DFT results

At the r2SCAN level, YSc2Hf3N6 (C2/m) shows an E$_{f}$ of -2.12 eV/atom.

At the r2SCAN+D3(BJ) level, ordered YAgSe$_{0.25}$S$_{0.75}$Te (Pm) shows an electron effective mass m* of 0.62 m_e.